Computed values

H-terminated Si$_{0.5}$Ge$_{0.5}$(100)-(2×1) surface with one H per dimer atom, etch step (*Ge)SiF3 + HF(g) + H2O(g) → *GeH + H2O(g) + SiF4(g) (HF breaking the last Si-Ge back bond, with H2O as the proton's relay; once the site has reacted with 2 HF), initial Si site coordination: 3 F at 1.58/1.59/1.59 Å + 1 Ge at 2.37 Å, A$_{cell}$ = 1.22 nm²; RPBE//r2SCAN+rVV10 (remark: r2SCAN+rVV10 missed its lab check on barriers; a lower path may exist; one random arrangement of the alloy); activation energy from the adsorbed state 1.28 eV; TS energy relative to separated reactants 1.10 eV; reverse barrier from the adsorbed products 2.51 eV
acid dissociation [Au(C$_3$H$_3$O$_4$)(H$_2$O)] ⇌ [Au(C$_3$H$_3$O$_4$)(OH)]⁻ + H⁺ in water, ligand, in any protonation state: malonate; ωB97M-V/SMD//B3LYP-D4 with no outer waters and a literature proton hydration energy (remark: this method missed its lab check; the method's mean absolute error on like measurements is 4.1 log units); pK_a at 25 °C 3.8; standard-state reaction Gibbs free energy (25 °C) 21.7 kJ mol⁻¹
RhAl (Pm$\bar{3}$m), W randomly substituted for Rh, Rh-site fraction 6%, overall site fraction 2.8/100; GGA-PBEsol; minimum W–W nearest-neighbor distance 2.50 angstrom; minimum W–Rh nearest-neighbor distance 2.98 angstrom; minimum W–Al nearest-neighbor distance 2.52 angstrom; minimum Rh–Rh nearest-neighbor distance 2.92 angstrom; minimum Rh–Al nearest-neighbor distance 2.47 angstrom; minimum Al–Al nearest-neighbor distance 2.87 angstrom
zinc substituted for silicon at the (131) twin boundary in C54-structured TiSi$_2$, solute coverage of one atom per 0.73 nm², a < b < c setting; RPBE (remark: not checked against measurements); effect of solute on work of separation, per solute atom, Rice-Wang (positive = cohesion-enhancing, negative = embrittling), ground-state solute site on either fracture surface -0.46 eV
amorphous In-Zn oxide (In:Zn = 1:1), In atom (neighbours O at 2.07, 2.07, 2.07 and 2.13 Å; nearest metal Zn at 3.22 Å; 2.13 Å from the defect) at an O vacancy (charge +2; the missing O was bonded to 2 In and 2 Zn; nearest metals In at 2.1 Å, In at 2.2 Å, Zn at 2.4 Å, Zn at 2.7 Å and Zn at 3.3 Å); r2SCAN ΔSCF (remark: not checked against measurements; a learned potential made the glass; without the cell's charged background, about 0.2 eV higher per unit of positive charge); XPS chemical shift ΔE$_b$ of the In 3d level relative to its mean in the defect-free film 0.25 eV
missing oxygen atom in amorphous In-Mg oxide with an In-to-Mg atomic ratio of 5:1, mean for 3 oxygen sites, each surrounded by 4 In; HSE (remark: a learned potential made the glass; not checked against measurements; the RPA puts such levels lower in energy; leaves out sites that trap nothing; some of its traps are shallow in r2SCAN, and may ionise in a larger cell); +2/0 charge transition level below the conduction-band edge, without any site change between charge states -0.50 eV
free-standing wurtzite (P6_3mc) GaN(10$\bar{1}$0) slab with 6 cation layers, 2-by-1 cell, both faces clean; r2SCAN+rVV10 (remark: not checked against measurements); effective coordination number (ECN) in cation layer 1 from the surface, top and bottom averaged 3.4; effective coordination number (ECN) in cation layer 2 from the surface, top and bottom averaged 4.0; effective coordination number (ECN) in cation layer 3 from the surface, top and bottom averaged 4.0
regular Si-O bond adjacent to the SiO$_2$/Si(001) interface, 0.7 Å into the amorphous SiO2 from interface 1, total charge 0, reaction: among the atoms of Si-O + HCl, a step that breaks Cl-H and forms Si-Cl and O-H; HISS (remark: one path at one site in one model; not checked against measurements); energy change from the isolated neutral site and gaseous HCl to the initial state -0.02 eV; final-state energy on the reaction path, measured from the unreacted neutral site and isolated HCl 1.54 eV
HfZrO$_4$ (Pc), complex of Y substituting for Hf and C substituting for O, polar orthorhombic phase, Hf and Zr in alternate (001) planes, charge 0, spin 1/2, on the O site with 2 Hf and 2 Zr at a mean 2.19 Å, about C1 symmetry, nucleus: Zr with 7 O at 1.99 to 2.28 Å, 4.54 Å from the atom with the most spin; HSE (remark: this charge is never the stable one; the isotropic part lacks core polarization); anisotropic component (A∥ − A$_{iso}$)/2 of the ⁹¹Zr hyperfine tensor -0.95 MHz
bare, unpassivated (110) InP, O atom (bonded to H and C; donating an H bond to O) of intact adsorbed hexafluoroacetylacetone (enol), surface concentration Γ = 0.68 nm⁻²; PBEsol ΔSCF on r2SCAN+rVV10 geometries (remark: its lab check passed, but had no case like this); O 1s binding energy (referenced to the vacuum level of the adsorbate-free surface, calibrated to one measured line) 537.15 eV
α-cristobalite SiO$_2$(101) with 4.9 Q3 silanols (single Si-OH) per nm², reaction O-VCl3* + NH3 → O-VCl2(NH2)* + HCl (co-reactant's ligand exchange; following O-H* + VCl4 → O-VCl3* + HCl; the grafted V is bonded to one O and one OH of the surface), 1.63 nm² slab cell; transition-state theory on rev-vdW-DF2//r2SCAN+rVV10 (remark: r2SCAN+rVV10 missed its lab check on barriers; a lower path may exist; the products lie above the transition state); log₁₀ of the rate of crossing the barrier from the gas, per free site, in s⁻¹, at p = 1 Torr and T = 300 °C -0.8; log₁₀ of the rate of crossing the barrier from the gas, per free site, in s⁻¹, at p = 1 Torr and T = 400 °C -0.4; log10 of the surface reaction rate constant in s⁻¹, starting from the adsorbed state, at 100 °C -7.5; log10 of the surface reaction rate constant in s⁻¹, starting from the adsorbed state, at 200 °C -3.4; log10 of the surface reaction rate constant in s⁻¹, starting from the adsorbed state, at 300 °C -0.7; log10 of the surface reaction rate constant in s⁻¹, starting from the adsorbed state, at 400 °C 1.2
amorphous InGaZnO4 (cooled at 3 K/ps), Zn atom (bonded to 4 O; 3.73 Å from the defect) at an O vacancy with one H 3.7 Å away (charge -1; as H on metal; the missing O was bonded to 1 In, 1 Ga and 2 Zn; the metals nearest to the vacant site are Ga at 1.2 Å, Ga at 1.7 Å, Ga at 2.8 Å, Zn at 3.0 Å and In at 3.3 Å); r²SCAN (remark: not checked against measurements; a learned potential made the glass; it may ionize in a larger cell; metals trap two of the electrons, and in HSE06 such forms are almost never as stable as charge +1; without the cell's charged background, about 0.2 eV higher per unit of positive charge; with the core hole its sign may differ); Zn 1s binding energy shift in the initial-state approximation, relative to the Zn mean in the pristine film 0.00 eV; initial-state Zn 1s core-level binding energy shift relative to the same atom in the defect-free structure -0.16 eV
(01$\bar{1}$1)-oriented Al$_2$O$_3$ surface (R$\bar{3}$c), corundum-type structure, 11.8 Å slab, relaxed in the 1×1 cell, a corrugated cut whose sides interlock by 0.44 Å, with O outermost on both sides; r²SCAN (remark: may depend on the slab's thickness; may be a surface state); energy to raise an electron from the highest filled state to the vacuum level 6.29 eV
In-Ga-O in the amorphous phase (In:Ga at. ratio 3:1), In atom (bonded to 5 O at 2.03 to 2.26 Å), defect-free, melt-quenched sample 6; HSE06 on r2SCAN geometries (remark: such values missed their lab check, which had only other elements; a learned potential made the glass); nuclear quadrupole interaction constant C_Q(¹¹⁵In) -272 MHz
clean ($\bar{1}$11) face of HfO$_2$ in the monoclinic phase, Co atom (in C11H10Co2O5; bonded to 4 C and Co, and to O of the surface) of the adsorbed product of the step CCTBA → CO* + C11H10Co2O5* (CCTBA dissociates at its Co-C bond), surface concentration Γ = 0.76 nm⁻²; PBEsol ΔSCF on r2SCAN+rVV10 geometries (remark: its lab check passed, but had no case like this; its calibration, in a metal, may not carry over; the product may have lower forms; less sure for a transition metal in a compound); Co 2p3/2 binding energy (referenced to the vacuum level of the adsorbate-free surface, calibrated to one measured line) 785.91 eV
Ge_W substitutional defect in amorphous WSi$_2$, averaged over the different sites; r²SCAN (remark: not checked against measurements; a learned potential made the glass; other atoms move most in some hops; sites were chosen for an easy hop of the host's atom); activation barrier for a jump into an adjacent vacant W site 0.76 eV